First-principles data

the Σ9 (114)[1-10] symmetric tilt grain boundary in bcc W by r²SCAN → nearest-neighbor W-W distance (shortest) 2.59 Å